First-principles data

Crystal	Space group	Case	Theory	Remark	On-site force constant of Ti (softest direction) [eV/Å²]	On-site force constant of Ti (intermediate direction) [eV/Å²]	On-site force constant of Ti (stiffest direction) [eV/Å²]
BN	F-43m	interstitial Ti, neutral	GGA-PBEsol	from a small supercell, whose images affect the defect strongly	43.3	43.3	86.5
wurtzite AlN	P63mc	interstitial Ti, charge +2, 2 unpaired electrons	GGA-PBEsol	-	21.1	25.0	25.3